Calculated properties

hexagonal tungsten mononitride [No. 187], uniaxial strain ε = +3.6% along [1-100]; GGA-PBEsol (remark: without LO-TO splitting); highest phonon wavenumber at q = 0 (without LO–TO splitting): 482 1/cm
Eu1 Mg4 Sb4 Sr1 [No. 10]; GGA-PBEsol (remark: without LO-TO splitting); highest phonon wavenumber at q = 0 (without LO–TO splitting): 259 1/cm
Al1 Ba1 Si1 [No. 187], -0.5% equibiaxial strain in (0001); r²SCAN (remark: without LO-TO splitting); highest phonon wavenumber at q = 0 (without LO–TO splitting): 426 1/cm
ordered GaTe0.5Se0.5, 2D form; LDA (remark: without LO-TO splitting); highest phonon wavenumber at q = 0 (without LO–TO splitting): 300 1/cm